First-principles data

h-BN [#194], (C$_{B}$ + v$_{N}$) complex, Cs-symmetric defect with net charge 0, using measured cell parameters; RPBE; average C–N bond length over 2 bonds to the defect C: 1.391 Å